Crystal & Case & Functional & Remark & E_seg at the most stable site (reference: most stable site in bulk Mo, negative = bound) [eV] \\
\hline
Si at the Σ7 (321)[-111] symmetric tilt grain boundary in bcc Mo & 1.08 solute atoms per nm² & r2SCAN & this method missed its lab check & -1.01 \\